Calculated properties

Within PBE, α-cristobalite SiO2 [P41212] is found to have a theoretical bandgap of 5.56 eV. Experimentally, SiO2 (phase not stated) has a band gap of 9.0 eV (300 K).

Within HSE06@PBE, Ba2LaNbO6 [C2/m] (+1.5% biaxial strain in the (010) plane) is found to have a theoretical bandgap of 5.01 eV.

InGaAl2O6 [R3] (uniaxial strain ε = +1.6% along [0001]) was studied in HSE06@PBE, where its theoretical bandgap equals 4.52 eV.

cubic perovskite barium titanate was studied in GW (G0W0@PBE), where its theoretical bandgap equals 3.12 eV. Experimentally, it has a band gap of 3.41 eV (thermal gap from high-temperature equilibrium conductivity (above 600 C), conductivity minimum vs PO2).

Ca2ZnAs2 [I4/mmm] was studied in PBEsol+D3(BJ), where its theoretical bandgap equals 0.00 eV.

rock-salt cesium chloride [Fm-3m] (under an applied pressure of 1 GPa) was studied in PBEsol, where its theoretical bandgap equals 4.91 eV. Experimentally, CsCl (Pm-3m) at ambient pressure has a band gap of 8.3 eV.

β-silicon nitride [P6_3/m] (relaxed from P63/m) was studied in PBE, where its theoretical bandgap equals 4.34 eV. Experimentally, Si3N4 (amorphous) has a band gap of 5.0 eV (approximate value).

Within PW91, a nanosheet of TaSnS3Se (+4% in-plane biaxial strain) is found to have a theoretical bandgap of 0.00 eV.

Within GW (G0W0@PBE), Li5TaO5 [C2/m] is found to have a theoretical bandgap of 5.72 eV.

SnPtS3Se [P3m1] (-2.4% biaxial strain in the (0001) plane) was studied in PBE+D3(BJ), where its theoretical bandgap equals 0.53 eV.

Within PBE+D3(BJ), zinc-blende aluminum phosphide (-0.8% (001) biaxial strain) is found to have a theoretical bandgap of 1.54 eV. Measurements on unstrained AlP (F-43m) find a band gap of 2.49 eV.

rock-salt potassium bromide [Fm-3m] was studied in PBE+SOC, where its theoretical bandgap equals 4.27 eV. In the lab, it shows a band gap of 7.4 eV (rock salt, mostly low-temperature values).